Computed values

[HSE06+D3] C₁₈H₁₀I₂N₂ in #14 (remark: doubtful: two programs disagree under rVV10): me* = 2.93 mₑ
[r2SCAN+rVV10] 2H-WSe2 in P63/mmc, +1.12% shear strain between [11-20] and [1-100] (remark: doubtful): me* = 0.50 mₑ
[PBEsol] γ-lead tetragermanate: me* = 1.30 mₑ
[rVV10] CH₃GeNO in #62, at 6 GPa: me* = 0.65 mₑ
[mBEEF] wurtzite-derived Mg₂PN₃, -1.2% biaxial strain in the (100) plane: me* = 0.41 mₑ
[HSE06] RaSiCl₆ in #148: me* = 0.53 mₑ
[LDA] ReSeTe in #2 (remark: doubtful): me* = 1.78 mₑ
[HSE06+D3] C₁₂H₁₂As₂S₂ in #2, at 3 GPa: me* = 0.99 mₑ